Simulation summary

gas-phase dissociative electron attachment e⁻ + SeCl(OSiMe3) → Se(OSiMe3) + Cl⁻ by B2GP-PLYP-D3(BJ)//ωB97X-D3(BJ) (remark: not checked against measurements) => thermochemical threshold Eth(0 K) -0.94 eV
AlTi₂C [P6₃/mmc, hexagonal], interstitial He (Heᵢ) diffusion by RPBE on rescaled r2SCAN geometries (remark: not checked against measurements) => Em (3D diffusion, without ZPE) 3.87 eV, energy barrier to diffusion in 3D with zero-point vibrational energy from r2SCAN 3.93 eV
a 3-atom Re cluster on Cu(100), lowest form found, unreacted with the surface by r2SCAN+rVV10 (remark: this method missed its lab check) => energy gain per atom on clustering of isolated adatoms (positive if clustering is favourable) 1.53 eV, E_(N−1) + E1 − EN (adsorbed clusters and isolated adatom) 2.10 eV, energy per atom above the bulk-metal reference 2.86 eV, Eb = (E_slab + n E_atom − E_cluster/slab)/n 5.10 eV
the aqueous cleavage of the Si-Si bond of Si(SiH3)3-SiH3 (a cluster model of silicon) by acid hydrolysis with H3O⁺, 3 further explicit waters, etchant at 1 mol/L, dissociative path by PBE0-D3(BJ)/SMD//B3LYP-D4 (remark: this method missed its lab check; probably too high, as the hydronium must stay beside the bond) => ΔG of the reactant complex vs. separated reactants (25 °C) 31.9 kJ mol⁻¹, Gibbs energy of the first transition state relative to the separated reactants (Si-Si breaks and 2 H transfers, 25 °C) 208.3 kJ/mol, relative Gibbs free energy of the intermediate at 25 °C (bond broken and not replaced, separated reactants = 0) 187.2 kJ mol⁻¹, ΔG(separated reactants → TS2) for Si–O bond formation with transfer of H at 25 °C 198.3 kJ mol⁻¹, relative Gibbs energy of the post-reaction complex (25 °C, separated reactants as zero) 24.2 kJ mol⁻¹
hexagonal BN, Al-C pair (AlB–CB), at the measured lattice, charge +1, atom: C with 3 N at 1.33 to 1.39 Å, part of the defect by r2SCAN meta-GGA => ground-state Bader charge of C 1.67 e
otherwise H-covered Si(001)-2×1, band of the Si-Cl stretch of Cl bonded to Si (2 modes per cell) at the reacting site after the step SiH2Cl2(g) → SiH2Cl* + Cl* (at the two atoms of one dimer (bare Si and bare Si)), 2.4 nm² cell by DFT (PBEsol) (remark: not checked against measurements; the product may have lower forms) => infrared intensity I⊥ (per cell, field perpendicular to the surface plane) 33 km/mol
Al₂O₃ on arsenic-terminated (001) In₀.₅Ga₀.₅As, As atom (bonded to 2 Ga at 2.52 Å and 2 In at 2.58 to 2.66 Å; 3.0 Å from the defect's centre; 6.8 Å into the In0.5Ga0.5As from the interface) at interstitial H (charge +1; 9.0 Å into the In0.5Ga0.5As from the interface) in a stack by r2SCAN ΔSCF on HSE06 geometries (remark: atoms' shifts narrowly missed their lab check; one small model of the interface; the alloy is an ordered stand-in) => ΔBE(As 3d) vs. the interior average of defect-free In₀.₅Ga₀.₅As 0.34 eV
BSG (Si₃₀B₈O₇₂, B:Si = 4:15), reaction B-O + H2 → B-H + H-O of one molecule with one B-O bond, at one 1.36 Å bond picked as typical, with the attacked B bonded to 3 O, and the leaving O to 1 B and 1 Si at an angle of 149° to the bond by rev-vdW-DF2 on r2SCAN+rVV10 geometries (remark: the same calculation in r2SCAN+rVV10 missed its lab check on reaction energies; the glass is a bond-switching model) => energy of reaction from the separated gas molecule and glass, negative when energetically favored 0.93 eV